{"compound": "zinc-blende GaAs", "system": "Ti on the Ga site, charge 0, 1 unpaired e⁻, defect conc. 1E20/cm³", "method": "r2SCAN + T-matrix and Boltzmann transport", "remark": "this method missed its lab check; leaves out scattering by the defect's spin or reorientation", "lattice thermal conductivity κ_L at 300 K in the mass-only approximation for defect scattering [W/m-K]": 40.6, "κ_lat at 300 K with the defect modeled as a pure force-constant perturbation [W/m-K]": 27.2}
{"compound": "3C-SiC", "space_group": "F-43m", "system": "Fe on the Si site, defect charge +2, spin moment 2 μ_B, concentration 1·10²⁰ cm⁻³, neglecting scattering by free electrons and holes", "method": "r2SCAN + T-matrix and Boltzmann transport", "remark": "this method missed its lab check on dopants that give free carriers; leaves out scattering by the defect's spin or reorientation; may not be converged in the phonon mesh", "lattice thermal conductivity κ_L at 300 K in the mass-only approximation for defect scattering [W/m-K]": 323}
{"compound": "bixbyite In2O3", "space_group": "Ia-3", "system": "Ir on the In site, In site with S6 point symmetry, q = +1, N_unpaired = 1, no scattering by free carriers, 1×10²⁰ defects per cm³", "method": "r2SCAN + T-matrix and Boltzmann transport", "remark": "this method missed its lab check on dopants that give free carriers; the defect's scattering is probably a little low; leaves out scattering by the defect's spin or reorientation", "κ_lat at 300 K with boundary scattering (L = 20 nm) [W/m-K]": 3.65, "κ_lat at 300 K with boundary scattering (L = 100 nm) [W/m-K]": 6.07, "κ_lat at 300 K with boundary scattering (L = 1000 nm) [W/m-K]": 10.2}
{"compound": "C", "space_group": "Fd-3m", "system": "interstitial Fe, charge +2, no free-carrier scattering, 1e20 defects/cm³", "method": "r2SCAN + T-matrix and Boltzmann transport", "remark": "this method missed its lab check on dopants that give free carriers", "lattice thermal conductivity κ_L at 300 K with the defect modeled as a massless force-constant perturbation [W/m-K]": 418}
{"compound": "monoclinic Ga2O3", "system": "interstitial N, charge q = 0, spin moment 1 μ_B, orientationally averaged", "method": "PBEsol (partly with r2SCAN force constants) + T-matrix and Boltzmann transport", "remark": "the same calculation in r2SCAN missed its lab check; leaves out scattering by the defect's spin or reorientation", "phononic thermal conductivity at 300 K with 1 × 10¹⁷ defects per cubic centimeter [W/m-K]": 17.0, "k_L (300 K, defect conc. 1e18 cm⁻³) [W/m-K]": 16.9, "phonon contribution to the thermal conductivity at 300 K with 1 × 10¹⁹ defects per cm³ [W/m-K]": 16.7, "phononic thermal conductivity at 300 K with 1 × 10²⁰ defects per cubic centimeter [W/m-K]": 15.1, "phonon thermal conductivity at 300 K and a defect density of 1 × 10²¹ cm⁻³ [W/m-K]": 9.65}
{"compound": "ZnInGaO4", "space_group": "R3m", "system": "ordered model", "method": "PBEsol (partly with r2SCAN force constants) + Boltzmann transport (3- and 4-phonon and isotope scattering)", "remark": "not checked against measurements; the real, disordered material conducts heat much less well", "lattice thermal conductivity along the c axis at 300 K [W/m-K]": 16.7}